Q: What does PET-OMAD-S (machine-learned potential) give for K2HgO2 (No. 139)?
A: The bulk modulus is 31 GPa.

Task: estimate the r²SCAN result for ordered Sc0.5Al0.5N (No. 129) ((001) in-plane biaxial strain of +0.8%).
Answer: volume 10.1 Å³ per atom